ωB97M-V/SMD//B3LYP-D4 with no outer waters predicts that [Fe(C4H5O6)(H2O)4]+ (solvent: water) (octahedral, quintet, ligand bound by 1 alcohol OH and 1 carboxyl O, protonated at alcohol O, carboxyl O and coordinated alcohol O; ligand, in any protonation state: L-tartrate) has a Wiberg bond order from Fe to the ligand's carboxyl O of 0.23, a Wiberg bond order from Fe to the ligand's alcohol OH of 0.12, a lowest Wiberg bond order from Fe to water of 0.15 and a highest Wiberg bond order from Fe to water of 0.16.